First-principles data

Calculations on P substituting for Ru at the RuAl(110)/Ta-terminated WC-type TaN(0001) coincidence interface (substituting for Ru 1.1 Å from the interface plane, one solute atom per 1.51 nm², matched at 6:10 surface cells, rotated by 24.7°, TaN strained by 1.6% and -0.5%) with DFT-r2SCAN (remark: not checked against measurements; an idealized interface, with no sites tried inside the TaN; a lower, rearranged form isn't counted) yield a segregation energy from substitutional solution in the RuAl bulk (negative when the solute is bound) of -0.59 eV.

Calculations on Si replacing Ru at the coincidence interface of RuAl(110) with O-terminated α-quartz SiO2(0001) (one solute atom per 1.26 nm², matched at 10:6 surface cells, rotated by 0°, SiO2 strained by 1.1% and -1%) with DFT-r2SCAN (remark: not checked against measurements; an idealized interface, with no sites tried inside the SiO2; the partner has distorted; may not be fully relaxed; the host has moments that may be an artifact; the interface was relaxed in a higher electronic state) yield a solute binding energy at the most stable site relative to a substitutional site in bulk RuAl, negative if bound of -2.93 eV.

With DFT-r2SCAN, we obtain for Ni substituting for Al at the Σ7 (321)[-111] symmetric tilt grain boundary in CsCl-type RuAl (substituting for Al 1.5 Å from the boundary plane, one solute atom per 1.00 nm²) (remark: not checked against measurements) a segregation energy from substitutional solution in the RuAl bulk (negative when the solute is bound) of -0.27 eV.